[rev-vdW-DF2] B/Rh(110), boron coverage of 1.6 nm⁻², most stable position: vibrational frequency of B in the fixed host (lowest of three modes) = 295 cm⁻¹, vibrational frequency of B in the fixed host (middle of three modes) = 427 cm⁻¹, vibrational frequency of B in the fixed host (highest of three modes) = 652 cm⁻¹